Simulation summary

harmonic phonons (r²SCAN, with PBEsol+U's Born charges) run on In2 O7 V2 (No. 12) finished: highest phonon at Γ without the LO shift by r2SCAN = 788 cm⁻¹